Calculated properties

When TiTa4Nb5(101) surface in P4/mmm, no. 123 (9.6 Å film) is calculated with HSEsol+SOC, the electron work function is 3.7 eV.

We ran hybrid DFT (HSE06) on Cd2OS in Cm, no. 8 and found that its shortest interatomic distance is 2.186 Å.